DFT results

Crystal, Space group, Functional, Result
NiTeS, Pmn21, r2SCAN meta-GGA, me*[100] 0.56 m₀; electron effective mass me* along the b direction 0.87 m₀; electron effective mass along [001] 1.8 m₀
Cs2ReI4Br2, No. 12, r2SCAN+rVV10, me* at 22° from [101] 4.7 m₀; electron effective mass me* along the b direction 6.4 m₀; me* at 16° from [10−1] 22 m₀
Y2CuInS4, No. 63, r2SCAN meta-GGA, me*[100] 0.32 m₀; electron effective mass me* along the b direction 0.90 m₀; electron effective mass along [001] 3.6 m₀
Mg2FeO4, No. 65, r2SCAN+U, electron effective mass along [001] 0.87 m₀; me*[100] 2.0 m₀; electron effective mass me* along the b direction 3.1 m₀